Simulation summary

We ran PBE on Sn3Ni3Ti2Hf in Imm2, orthorhombic (+0.8% uniaxial strain parallel to [001]) and found that its atomic volume is 18.2 Å³ per atom.
When Sn4O7Te in Pmm2, orthorhombic is calculated with PBEsol, the atomic volume is 15.2 Å³ per atom.